According to harmonic transition-state theory on r²SCAN+rVV10//rev-vdW-DF2, the reaction Ru(cymene)(chd)* → Ru(cyclo[C(C(CH3)2)CHCHC(CH3)CHCH])(chd)* + H* on Ru(0001) precovered with 5.0 O per nm² (1.59 nm² cell, chd: 1,3-cyclohexadiene, cymene: p-cymene) (remark: the same calculation in rev-vdW-DF2 missed its lab check on clean surfaces' barriers; any barrier to entering the layer is left out; may be too fast, as any rise to the separated fragments isn't counted) has a log10 of the probability of reaction per impinging gas molecule at 300 °C, provided the layer does not block it of 0.0.